DFT results

Calculations on CH$_3$C(O)$_2$CHC(CH$_3$)O on Ru(0001) with r2SCAN+rVV10//rev-vdW-DF2 (remark: the same calculation in rev-vdW-DF2 missed its lab check) yield a reaction energy to form it from the gases CH$_4$, H$_2$O and H$_2$ of 4.42 eV.